crystal; space group; case; theory; remark; result
C-type Sc2O3; -; substitutional Cr impurity at the Sc site, at the 8a Wyckoff position with 6 O nearest neighbours, average distance 2.12 Å; DD-RSH-CAM; -; "nearest-neighbour distance dNN of Cr (neighbour: O), charge +3 1.64 Å; distance of the Cr atom from the lattice site, charge +3 0.22 Å; nearest-neighbour distance dNN of Cr (neighbour: O), charge +1 1.90 Å; distance of the Cr atom from the lattice site, charge +1 0.00 Å; nearest-neighbour distance dNN of Cr (neighbour: O), charge 0 2.04 Å; distance of the Cr atom from the lattice site, charge 0 0.00 Å"
α-SnO; P4/nmm; Cr on Sn's site; r²SCAN+rVV10; -; "nearest-neighbour distance dNN of Cr (neighbour: O), charge 0 1.98 Å; distance of the Cr atom from the lattice site, charge 0 0.71 Å"
hexagonal La2O3; P-3m1; Cr on La's site; r2SCAN; -; "nearest-neighbour distance dNN of Cr (neighbour: O), charge -3 1.99 Å; distance of the Cr atom from the lattice site, charge -3 1.03 Å"
ZnInGaO4; R3m; Cr in an interstitial position; DD-RSH-CAM; this charge state isn't settled; "nearest-neighbour distance dNN of Cr (neighbour: O), charge +3 1.96 Å; nearest-neighbour distance dNN of Cr (neighbour: O), charge +2 2.01 Å"